- Cs2NaLaBr6 (I4/m): HSE06 calculated min. direct gap 5.66 eV
- LiGa3O5 (C2/m): HSE06 calculated min. direct gap 4.51 eV